amorphous Al16.2Ti7.6Zr7.6Hf4.7O64 by r2SCAN (remark: a learned potential made the glass) -> static dielectric constant 16.011
amorphous Zr19.3Ti10.2Ta3.3O67.2 by r2SCAN (remark: a learned potential made the glass) -> static dielectric constant 23.316
amorphous Hf19.2Sc11.3Sr7.1O62.4 by r2SCAN (remark: a learned potential made the glass) -> static dielectric constant 17.106
amorphous Si51H49 at 1.760 g/cm³ by r2SCAN (remark: a learned potential made the glass) -> static dielectric constant 8.494
amorphous La21.4Ge8.9Hf6.6O63.1 by r2SCAN (remark: a learned potential made the glass) -> static dielectric constant 20.805
amorphous IGZO (Zn:In:Ga = 57:29:14) by r2SCAN (remark: a learned potential made the glass) -> static dielectric constant 13.817
amorphous arsenic-selenium-sulfur (35 at.% As, 45 at.% Se and 20 at.% S) by r2SCAN (remark: a learned potential made the glass) -> static dielectric constant 10.819
amorphous Al51P29Li20 oxide by r2SCAN (remark: a learned potential made the glass) -> static dielectric constant 6.319
amorphous (Zn0.76Mg0.24)O by r2SCAN (remark: a learned potential made the glass) -> static dielectric constant 11.465
amorphous Bi-doped TeO2 (10 cation % Bi) by r2SCAN (remark: a learned potential made the glass) -> static dielectric constant 23.461
amorphous Si25.8B5Mg5O64.2 by r2SCAN (remark: a learned potential made the glass) -> static dielectric constant 4.621
amorphous Al41Sr23Lu19Hf17 oxynitride with 35% N by r2SCAN (remark: a learned potential made the glass) -> static dielectric constant 13.283
amorphous Hf23.8Ta6.5Al2.3O67.4 by r2SCAN (remark: a learned potential made the glass) -> static dielectric constant 17.864
amorphous Si30.6Zr5.8O45.2N18.4 by r2SCAN (remark: a learned potential made the glass) -> static dielectric constant 7.207
amorphous indium-germanium-tellurium-selenium (16 at.% In, 6 at.% Ge, 61 at.% Te and 17 at.% Se) by r2SCAN (remark: a learned potential made the glass) -> static dielectric constant 24.987
amorphous Al22.7La22.7O27.9N26.8 by r2SCAN (remark: a learned potential made the glass) -> static dielectric constant 20.697
amorphous In15.7Al10.2Sn8.3Zn5.1O60.6 by r2SCAN (remark: a learned potential made the glass) -> static dielectric constant 13.883
amorphous Al14.3Zr9.6Hf7.9Te3.9O64.3 by r2SCAN (remark: a learned potential made the glass) -> static dielectric constant 16.367
amorphous Hf21.3Ba15.1La2.3O61.2 by r2SCAN (remark: a learned potential made the glass) -> static dielectric constant 15.485
amorphous Sb41Te30S29 by r2SCAN (remark: a learned potential made the glass) -> static dielectric constant 35.359
amorphous Sn68Al18In14 oxide by r2SCAN (remark: a learned potential made the glass) -> static dielectric constant 13.703
amorphous (Sn0.8Si0.2)O2 by r2SCAN (remark: a learned potential made the glass) -> static dielectric constant 12.257
amorphous Ta13.7Ge12.4Hf5O68.9 by r2SCAN (remark: a learned potential made the glass) -> static dielectric constant 12.227
amorphous germanium-arsenic-selenium (32 at.% Ge, 28 at.% As and 40 at.% Se) by r2SCAN (remark: a learned potential made the glass) -> static dielectric constant 13.054